First-principles data

Calculations on W<sub>3</sub>Ge<sub>2</sub>Si<sub>4</sub> (Cm) ((100) biaxial strain, ε<sub>∥</sub> = +2.25%, ε<sub>⊥</sub> = 0) with optB86b-vdW (remark: doubtful) yield a DOS within ~0.2 eV of E<sub>F</sub> of 0.142 states/eV per atom.
Calculations on VNbO<sub>4</sub> (Cmmm) (biaxially strained by -0.5% in the (001) plane) with PBE yield a DOS within ~0.2 eV of E<sub>F</sub> of 0.612 states/eV per atom, a spin polarization near the Fermi level of 86.32 %, a largest local spin magnetic moment μ<sub>spin</sub> of 1.589 μ_B, a strain energy of 0.736 meV atom⁻¹ and an avg. in-plane stress (+ = tension) of -1.682 GPa.
Calculations on YAgSi (P-62m) with r2SCAN yield a DOS within ~0.2 eV of E<sub>F</sub> of 0.127 states/eV per atom, an isotropic shear modulus μ (Hill approximation) of 59.46 GPa, a modulus of elasticity (Hill average) of 147.4 GPa, a C<sub>11</sub> of 160.6 GPa, a C<sub>12</sub> of 50.76 GPa and a C<sub>13</sub> of 64.61 GPa.
With PBEsol, we obtain for cubic BaMoO<sub>3</sub> a DOS within ~0.2 eV of E<sub>F</sub> of 0.363 states/eV per atom, an isotropic shear modulus μ (Hill approximation) of 95.88 GPa, a modulus of elasticity (Hill average) of 247.7 GPa, a C<sub>11</sub> of 341.8 GPa, a C<sub>12</sub> of 126.3 GPa and a C<sub>44</sub> of 88.70 GPa. Measurements on it find a shear modulus of 94 GPa (cubic perovskite).
With r2SCAN, we obtain for Ti<sub>2</sub>AgCu (P4mm) (+1.12% [001]/[100] shear strain) a DOS within ~0.2 eV of E<sub>F</sub> of 0.548 states/eV per atom and a ⟨v<sub>F</sub>⟩ of 3.817 10⁵ m/s.
Calculations on TiTaAl<sub>6</sub> (P4/mmm) (biaxially strained by +1% in the (001) plane) with LDA yield a DOS within ~0.2 eV of E<sub>F</sub> of 0.291 states/eV per atom, a strain energy of 3.022 meV atom⁻¹ and an avg. in-plane stress (+ = tension) of 3.064 GPa.
With revPBE, we obtain for A15 triniobium aluminide a DOS within ~0.2 eV of E<sub>F</sub> of 1.578 states/eV per atom.
With rSCAN, we obtain for cubic Laves phase ZrNi<sub>2</sub> a DOS within ~0.2 eV of E<sub>F</sub> of 0.938 states/eV per atom.